First-principles data

Crystal & System & Theory & Remark & Result \\
\hline
Ru(0001), with a full layer of H in fcc hollows & Si atom (bonded to 2 H and 2 N, and to 2 Ru of the surface) of intact adsorbed SiH2(NHtBu)2, coverage 0.63 per nm² & PBEsol ΔSCF on r²SCAN+rVV10 geometries & its lab check passed, but had no case like this; at best metastable, as a reacted form is lower & Si 2p3/2 BE (vs. E$_F$, one-point calibration to experiment) 100.68 eV \\
Si$_{0.5}$Ge$_{0.5}$(100) with Si–OH and Ge–H on every dimer, alternating sides along the dimer row & surface Si atom (bonded to O and 2 Ge, and to 2 O of the adsorbate; 0.8 Å below the adsorbate-free surface's top heavy atom) beside intact adsorbed RuO4, areal coverage of 0.82 per square nanometer & r²SCAN ΔSCF on r²SCAN+rVV10 geometries & its lab check passed, but had no case like this; one random arrangement of the alloy; at best metastable, as a reacted form is lower; a bond of the surface opens & BE(Si 2p3/2) relative to E$_{vac}$ of the surface prior to adsorption (single-line experimental calibration) 105.44 eV; E$_B$(Si 2p3/2) − E$_B$(substrate Si 2p3/2) 1.81 eV; initial-state Si 2p3/2 chemical shift referenced to the substrate signal 1.08 eV; final-state relaxation term in BE(Si 2p3/2) − BE(substrate Si 2p3/2) 0.73 eV \\
bare β-Si3N4(10-10) & Si atom (bonded to 3 C and N) of intact adsorbed SiMe3(NMe2), coverage 0.76 per nm² & PBEsol ΔSCF on r²SCAN+rVV10 geometries & its lab check passed, but had no case like this; a bond of the surface opens & BE(Si 2p3/2) relative to E$_{vac}$ of the surface prior to adsorption (single-line experimental calibration) 107.15 eV; E$_B$(Si 2p3/2) − E$_B$(substrate Si 2p3/2) -0.12 eV \\
α-cristobalite SiO$_2$(101) surface with 4.9 single silanol groups per nm² & Si atom (in C4H12NO3Si; bonded to H, O and N, and to O of the surface) of the adsorbed product of the step O-SiH2(NHtBu)* + O3 → O-SiH(NHtBu)(OOOH)* (earlier: SiH2(NHtBu)2 binds at O-H and loses NHtBu as tBuNH2), areal coverage of 0.61 per square nanometer & HSE06 ΔSCF on r²SCAN+rVV10 geometries & its lab check passed, but had no case like this; the product may have lower forms & BE(Si 2p3/2) relative to E$_{vac}$ of the surface prior to adsorption (single-line experimental calibration) 107.93 eV; E$_B$(Si 2p3/2) − E$_B$(substrate Si 2p3/2) -0.76 eV \\